Simulation summary

When Ca$_2$Al$_3$ (No. 43) is calculated with PBEsol, the DOS within ~0.2 eV of E$_F$ is 0.492 states/eV per atom, the isotropic shear modulus μ (Hill approximation) is 28.92 GPa, the E$_{Hill}$ is 71.91 GPa, the isotropic Poisson ratio (VRH) is 0.243, the longitudinal wave velocity of the polycrystalline aggregate is 6.158 km/s and the shear sound speed (polycrystalline) is 3.587 km/s.